Simulation summary

- V₂RhNi [P4/mmm]: GGA-PBEsol bulk modulus 238 GPa
- Ba₂CoPO₆ [Fm3̄m], spins alternating (111) planes: GGA-PBEsol density 6.673 g/cm³, mean distance to the nearest neighbour 1.986 Å
- Pd3Ag2Sn [Cmmm]: r²SCAN lattice constant a 4.273 Å, lattice constant b 12.43 Å, lattice constant c 3.732 Å, density 10.95 g/cm³, mean distance to the nearest neighbour 2.764 Å
- FeAl₂B₂ [P4/mbm]: GGA-PBEsol density of states within about 0.2 eV of the Fermi level 0.380 states/eV per atom, spin polarisation near the Fermi level 7.82 %, shear modulus (Hill average) 134.6 GPa, Young's modulus (Hill average) 331.8 GPa, elastic constant C11 461.2 GPa, elastic constant C12 102.4 GPa
- Ag₈Pb [I4/mmm]: BLYP (remark: doubtful: it includes the strain energy of another functional's geometry) formation energy 0.1 eV per atom
- Sr2Zn4Ga3Sn [P-4m2]: optPBE-vdW density of states within about 0.2 eV of the Fermi level 0.359 states/eV per atom
- TiIrCoCu [F-43m]: GGA-PBEsol (remark: without LO-TO splitting) highest zone-center phonon 242 cm⁻¹
- TaNbNiAl5 [Pmm2]: HSE06 density of states within about 0.2 eV of the Fermi level 0.483 states/eV per atom
- TaNb5C3S6 [Cm]: r²SCAN+D3(BJ) volume 16 Å³ per atom
- VCo3 [P63/mmc], +1.5% biaxial strain in the (0001) plane: GGA-PBEsol density of states within about 0.4 eV of the Fermi level 1.057 states/eV per atom, energy relative to the unstrained cell 8.710 meV/atom, mean in-plane stress, positive in tension 8.558 GPa
- HgGeTe [C2/m], at 1.5 GPa: GGA-PBEsol (remark: doubtful) lattice constant a 18.88 Å, lattice constant b 3.970 Å, lattice constant c 4.357 Å, shortest distance from Hg to its first shell of neighbours 2.865 Å, longest distance from Hg to its first shell of neighbours 3.329 Å, change in volume -5.021 %
- PdAgZnIn [F4̄3m]: GGA-PBEsol elastic constant C44 49.14 GPa, Poisson's ratio (Hill average) 0.422